Computed values

crystal & space group & method & TDDFT principal electron energy-loss peak position [eV] \\
\hline
IrPtB & Fddd, no. 70 & time-dependent LDA & 30.2 \\
AlHS2 & Pmn21, no. 31 & time-dependent LDA & 19.3 \\